At the HSE06+BSE level, aluminium oxide [R3m] (biaxially strained by +1.5% in the (0001) plane) shows an index of refraction n at a wavelength of 589 nm accounting for electron-hole attraction of 1.851. In the lab, unstrained Al2O3 (sapphire, R-3c) shows a refractive index of 1.769 (at 589.3 nm, 293 K). According to PET-OMAD-S (machine-learned potential), InAl7Pd4 [P-43m] has a formation enthalpy of -0.56 eV atom⁻¹. At the LDA level, AlGaB2N4 [Pm] shows a cell volume per atom of 8.0 Å^3/atom. According to HSE06, CdCu2SiSSe3 [Cm] (uniaxial strain ∥ [100]: +1.6%, transverse dimensions constant) has an average nearest-neighbor distance of 2.309 Å, a shortest center-to-vertex distance in the Cd coordination polyhedron of 2.615 Å and a d_max from Cd to its first coordination shell of 2.698 Å.